Cu diffusion along the Σ7 (0001) twist grain boundary in hcp Ru was studied in DFT (PBEsol) (remark: the same calculation in r2SCAN missed its lab check), where its diffusion barrier of the Cu_RuV_Ru pair along [31̄2̄0] equals 1.69 eV and its diffusion barrier of the Cu_RuV_Ru pair along [1̄54̄0] equals 1.69 eV.